Simulation summary

According to DFT-PBE, ordered Cd0.5Mg0.5S0.5Se0.5 (space group P3m1) ((11-20) in-plane biaxial strain of +0.5%) has a relative change in the (11-20) interplanar spacing of -0.505 %.